Calculated properties

bare Ru(0001), tetrakis(ethylmethylamido)hafnium adsorbed on a full inhibitor layer of acetic acid (bound by AcOH → C2H3O2* + ½ H2; 7.6 per nm²), less one molecule per cell,, 1.57 nm² cell; rev-vdW-DF2//r2SCAN+rVV10 (remark: not checked against measurements); molecular adsorption energy (negative if bound): -0.60 eV
clean (100) surface of TiN, tetrakis(dimethylamido)molybdenum adsorbed, A = 1.16 nm² per cell; optB88-vdW//r2SCAN+rVV10 (remark: not checked against measurements; crowded by its periodic images); molecular adsorption energy (negative if bound): -2.83 eV
β-Si3N4(0001) with 6.0 OH and 6.0 NH per nm², carrying the product of Mo(CO)6 → Mo(CO)5* + CO, H2 adsorbed, A = 1.50 nm² per cell; r2SCAN+rVV10 (remark: not checked against measurements; the slab has a lower form); molecular adsorption energy (negative if bound): -0.09 eV
amorphous Al2O3 with 7.2 OH/nm², H2 adsorbed on a full inhibitor layer of ethanethiol (bound by EtSH + OH* → C2H5S* + H2O; 4.5 per nm²), A = 1.11 nm² per cell; ωB97M-V//r2SCAN+rVV10 (remark: r2SCAN+rVV10 missed its lab check on layers' densities and losses; one patch of a glass that a learned potential made; the slab has a lower form); molecular adsorption energy (negative if bound): -0.08 eV
bare tungsten(110), methoxo(methyl)bis(methylcyclopentadienyl)hafnium adsorbed on a full inhibitor layer of aniline (bound by aniline → C6H6N* + ½ H2; 2.0 per nm²), A = 1.48 nm² per cell; optB88-vdW//r2SCAN+rVV10 (remark: not checked against measurements); molecular adsorption energy (negative if bound): -1.19 eV
bare molybdenum(110), bis(tert-butylimido)bis(dimethylamido)molybdenum adsorbed on a full inhibitor layer of butanal (bound by butanal → C4H7O* + ½ H2; 5.9 per nm²), A = 1.54 nm² per cell; rev-vdW-DF2//r2SCAN+rVV10 (remark: not checked against measurements); molecular adsorption energy (negative if bound): -0.61 eV
amorphous SiO2 with 4.1 OH/nm², Mo(CO)6 adsorbed, A = 1.45 nm² per cell; optB88-vdW//r2SCAN+rVV10 (remark: not checked against measurements; one patch of a glass that a learned potential made; the slab has a lower form); molecular adsorption energy (negative if bound): -0.95 eV
amorphous TiO2 with 4.1 OH/nm², MoCl5 adsorbed on a full inhibitor layer of (dimethylamino)trimethylsilane (bound by SiMe3(NMe2) + H* → SiC3H9* + C2H7N; 3.4 per nm²), less one molecule per cell,, A = 1.46 nm² per cell; HSE06-D3(BJ)//r2SCAN+rVV10 (remark: not checked against measurements; one patch of a glass that a learned potential made); molecular adsorption energy (negative if bound): -1.06 eV
amorphous HfO2 with 6.7 OH/nm², HfI4 adsorbed on a full inhibitor layer of aniline (bound by aniline + OH* → C6H6N* + H2O; 4.2 per nm²), less one molecule per cell,, A = 1.19 nm² per cell; ωB97M-V//r2SCAN+rVV10 (remark: not checked against measurements; one patch of a glass that a learned potential made); molecular adsorption energy (negative if bound): -0.91 eV
bare copper(111), H2O adsorbed on a full inhibitor layer of ethanethiol (bound by EtSH → C2H5S* + ½ H2; 6.1 per nm²), A = 1.48 nm² per cell; optB88-vdW//r2SCAN+rVV10 (remark: r2SCAN+rVV10 missed its lab check on layers' densities and losses); molecular adsorption energy (negative if bound): -0.14 eV